| compound | symmetry | system | theory | remark | result |
|---|---|---|---|---|---|
| reaction 5 MoH2Cp2(g) + 3 SiH3N(CH3)2(g) → Mo5Si3(s) + 10 CpH(g) + 3 CH3NCH2(g) + 6 H2(g) | - | - | RPBE//rev-vdW-DF2 | this method missed its lab check, putting depositions too far uphill | reaction energy without zero-point or thermal corrections -0.11 eV; Δ_rG at 200 °C, p_i = 1 bar for every gas -8.18 eV; Δ_rG at 300 °C, p_i = 1 bar for every gas -9.79 eV; Δ_rG at 400 °C, p_i = 1 bar for every gas -11.38 eV |
| reaction Ir(C2H4)2(Cp)* → Ir(C2H4)(Cp)* + C2H4* on Ir(211) | - | - | harmonic transition-state theory on optB88-vdW//rev-vdW-DF2 | the same calculation in rev-vdW-DF2 missed its lab check on barriers; an adsorbate's ring lies on the surface, and has nearly left its metal; it probably has a faster way to split; only an estimate, as no saddle converged; further bonds break past the saddle | log₁₀ of the forward rate constant k_f (s⁻¹) at 200 °C 9.1; log₁₀ of the forward rate constant k_f (s⁻¹) at 300 °C 9.7; log₁₀ of the forward rate constant k_f (s⁻¹) at 400 °C 10.2; log10 of the reverse rate constant in s⁻¹ at 300 °C, per site at unit coverages 5.8 |
| MFM capacitor at V = 0 (film: Pca21 Hf0.5Zr0.5O2 (001), both electrodes: TiN (111) with Ti termination) | - | 8 cation planes thick, ordered alloy, rock-salt TiN strained to fit the film, abrupt single-domain model, polarization counted from cubic fluorite, with La in place of all the outermost cations and 1/2 O removed for each outermost cation at its top interface | PBEsol on r²SCAN+rVV10 geometries | not checked against measurements; sensitive to spin | difference in electron barrier height averaged over both contacts (upward minus downward polarisation) -0.12 eV |
| MgF2 (110) surface | - | reaction Mg(CH3COO)* + F* + CH3COOH(g) → Mg(CH3COO)2* + HF(g) at a top Mg atom (originally bonded to 5 F), lateral cell area of 1.58 nm² | RPBE//r²SCAN+rVV10 | not checked against measurements; a state may be metastable | energy of reaction for ligand uptake 0.94 eV |
| H-occupied O vacancy in amorphous In-Sc oxide with In:Sc = 5:1 | - | two H–In bonds (1.84 Å, 2.02 Å), first O neighbour of H at 2.62 Å, defect in the 0 charge state | r2SCAN | a learned potential made the glass | QTAIM charge of H -0.40 e |
| Ta | P42/mnm | C migration by the interstitial mechanism | r2SCAN | this method missed its lab check on diffusivities | activation barrier for 3D migration neglecting zero-point vibrational energy 1.07 eV; zero-point-corrected energy barrier to three-dimensional migration 1.04 eV |
| cubic yttrium oxide | Ia-3, No. 206 | Si-Ca pair (Si_Y–Ca_Y), charge -1, spin 1/2, on the Y site with 6 O at a mean 2.28 Å and the Y site with 6 O at a mean 2.28 Å, about C1 symmetry, nucleus: O with 4 Y at 2.22 to 2.37 Å, 2.37 Å from the atom with the most spin | HSE06 | this charge is never the stable one | ¹⁷O hyperfine coupling (A_xx + A_yy + A_zz)/3 -17.1 MHz; ¹⁷O anisotropic hfi parameter (A∥ − a)/2 -3.08 MHz; nuclear quadrupole coupling constant of ¹⁷O -0.92 MHz; η_Q 0.42; local spin population from Voronoi analysis 0.060 electrons; N_s↑ − N_s↓ in the atom's PAW sphere 0.002 electrons |
| YAG (Y3Al5O12) | Ia-3d | Cd on Y's site | r²SCAN with HSE06 band edges + a polaron self-interaction correction | such peaks were too low in GaN; this method missed its lab check on levels | photoluminescence peak energy for radiative recombination of a conduction-band electron with the defect in charge state 0 3.77 eV |
| a 5-layer stack of H-MoTe2 in AbA CaC AbA BcB CaC stacking | - | sites lettered from the bottom, anions in capitals | r²SCAN+rVV10 | not checked against measurements | layer-layer binding energy per vdW interface 21.64 meV/Å²; out-of-plane potential difference (top minus bottom, in vacuum) -108.0 mV; out-of-plane 2D polarization (positive upward) -0.956 pC/m |
| ZB gallium arsenide | - | H-Ga pair (H_i–Ga_As), total magnetic moment 1 μB for q = 0 and 0 μB for q = -1 | DD-r²SCAN | such values missed their lab check | PL band width W(0 K) for electron capture by the 0 state 0.17 eV; emission bandwidth at 0 K for hole capture by a center of charge -1 0.11 eV |
| calcium fluoride | Fm-3m, No. 225 | Ca-site Er (Er_Ca) | HSE06 | the host's gap may be too narrow; this method missed its lab check; 4f levels left out | ε(+1/0) − E_v 8.91 eV; donor ionization energy (+1/0) 0.54 eV |
| W occupying a Si site at the coincidence-site-lattice Σ5 (310)[001] symmetric tilt boundary in fluorite CoSi2 | - | Si substitutional site, 0.2 Å off the boundary plane, 1 solute/0.89 nm² | r2SCAN | not checked against measurements | bulk-to-segregation-site energy difference for the solute, substitutional in bulk CoSi2 as reference (negative = exothermic segregation) -0.40 eV |
| clean Si(100)-p(2×2) with buckled dimers | - | C atom (in C6H16NSi; bonded to H, 2 C and N; one of 2 alike) of reacted SiH3(NiPr2) (split into C6H16NSi (on Si) and H (on Si)), surface concentration Γ = 0.85 nm⁻² | r²SCAN ΔSCF on r²SCAN+rVV10 geometries | not checked against measurements; other products may be lower | core-level C 1s binding-energy shift (relative to C bonded to H, N and 2 C in gaseous SiH3(NiPr2)) -0.01 eV |
| a Ga vacancy near the interface of Al2O3 on As-terminated In0.5Ga0.5As(001) | - | 5.4 Å into the In0.5Ga0.5As from interface 2, the lower As-terminated (001) face of In0.5Ga0.5As against Al2O3, at a site bonded to 4 As, Fermi level at the VBM of In0.5Ga0.5As, against α-Ga | r2SCAN | one site in one model; the defect moves or rebonds away from this site; not converged with the cell's size; not checked against measurements | E_f (q = +1) 2.49 eV |
| diffusion of the pair of substitutional O and a vacancy on N sites along the Σ7 (21-30) twin boundary in WC-type TaN | - | - | r2SCAN | not checked against measurements | diffusion barrier along [0001] 3.96 eV; diffusion barrier along [4-510] 5.16 eV; lowest-direction migration energy relative to bulk -0.11 eV; migration barrier in the easiest direction minus the bulk's, plus the segregation energy -4.50 eV |
| clean TiN(100) | - | one impact of a neutral 50 eV Ar atom, incident at 30° from the normal, on a line that passes 0.06 Å from N at the top and 1.98 Å from Ti 0.2 Å below the top, slab at 0 K, depths below the host's highest atom, negative above it | r²SCAN molecular dynamics | one trajectory, not a mean | instantaneous penetration depth of the projectile at 0.8 fs -4.03 Å; instantaneous penetration depth of the projectile at 5 fs -3.46 Å; instantaneous penetration depth of the projectile at 9.2 fs -2.90 Å; instantaneous penetration depth of the projectile at 13.4 fs -2.34 Å; instantaneous penetration depth of the projectile at 17.6 fs -1.78 Å; instantaneous penetration depth of the projectile at 22.1 fs -1.23 Å |
| anatase cell of 12 TiO2 units with 4 of its Ti sites occupied by V and 1 left vacant | - | energetically preferred among sampled configurations, mechanically free, P1 structure | r²SCAN+rVV10 | not checked against measurements | lattice constant along the shortest axis 3.754 Å; second-largest lattice parameter 3.776 Å; longest lattice parameter 9.296 Å; formula-unit volume 32.94 Å^3; Δr_max from ideal atomic positions 0.38 Å |
| bare Ti(0001) surface | - | adsorbed product of the step N2H4 → NHNH2* + H* (N2H4 dissociates at a bond to H), surface concentration Γ = 0.84 nm⁻² | r²SCAN on r²SCAN+rVV10 geometries | the product may have lower forms | Φ_(surface+adsorbate) 3.81 eV |
| dimerized Ge(100)-(2×1) slab with one Ge–SH and one Ge–H bond per dimer (all Ge–SH on the same side of the row) | - | gain peak (mostly the S-H stretch of weakly hydrogen-bonded SH bonded to Ge) in the infrared difference spectrum (after less before, reacting groups only, field normal to the surface, 20 cm-1 line width) of the step S-H* + SiMe3(NMe2) → S-SiMe3* + HNMe2, lateral cell size 1.3 nm² | r²SCAN+rVV10 | not checked against measurements; the product may have lower forms | per-cell gain in infrared absorption intensity, given as that of one equally tall line 1.3 km/mol |
| hydroxylated monoclinic HfO2(-111), with 2.3 terminal OH and 2.3 bridging OH per nm² | - | band of the bend of OH bonded to two Hf (the lower in wavenumber of 2 such; 2 modes per cell) at the reacting site after the step O-H* + MoOCl4 → O-MoOCl3* + HCl, 1.3 nm² cell | rev-vdW-DF2 | such values missed their lab check in r2SCAN+rVV10; other bonds also changed, which the equation doesn't show; the product may have lower forms; less sure, as it couples to atoms that were held | intensity-weighted mean harmonic frequency 723 cm^-1 |
| amorphous InGaZnO4 (cooled at 3 K/ps) | - | Ga atom (bonded to 4 O; 3.21 Å from the defect) at an O vacancy holding one H (charge +1; as H on metal; the missing O was bonded to 2 In and 2 Zn; nearest metals Zn at 1.9 Å, In at 2.0 Å, Zn at 2.3 Å, In at 2.4 Å and Ga at 3.4 Å) | r2SCAN | such values missed their lab check; a learned potential made the glass | ⁷¹Ga quadrupolar coupling constant C_Q -13.1 MHz; asymmetry parameter η of the electric field gradient tensor 0.80 |
| 2×1-reconstructed Si0.5Ge0.5(100) surface, one Cl per dimer atom | - | etch step Cl2(g) → Cl (held as an anion, near the surface but with no covalent bond to it) + Cl (on its neighbour Si and a further Ge), with the surface's Si-Ge parted (the first reaction of Cl2 near the Si-Si back bond of (*Ge)(*Si)SiCl2; once the site has reacted with 1 Cl2), lateral cell area of 1.22 nm² | RPBE//r²SCAN+rVV10 | not checked against measurements; includes the strain of a crowded layer; one random arrangement of the alloy | adsorption energy before reaction (negative if bound) 0.14 eV; reaction energy from the separated reactants to the product 1.22 eV |
| initially bare W(110), after adding 14.2 F per nm² | - | one impact of a neutral 25 eV Ar atom, incident along the normal, aimed at a point 0.1 Å from the highest W atom, on a line that passes 1.27 Å from F 1.6 Å above the top and 1.48 Å from F 1.6 Å above the top, slab at 0 K, depths below the host's highest atom, negative above it | r²SCAN molecular dynamics | one trajectory, not a mean | nearest-neighbor distance of the projectile at t = 1.2 fs 3.23 Å; nearest-neighbor distance of the projectile at t = 7.1 fs 2.65 Å; nearest-neighbor distance of the projectile at t = 13 fs 2.12 Å; nearest-neighbor distance of the projectile at t = 20.4 fs 1.75 Å; nearest-neighbor distance of the projectile at t = 31.1 fs 1.91 Å; nearest-neighbor distance of the projectile at t = 35.6 fs 1.83 Å |
| ruthenium | P63/mmc, No. 194 | ordered alloy with Ag substituting for 1 of 16 Ru atoms, charge-neutral Ru15Ag cell with P-6m2 symmetry | RPBE | - | average lattice parameter a referred to the host unit cell 2.746 Å; mean cell parameter c, normalised to the host cell 4.344 Å |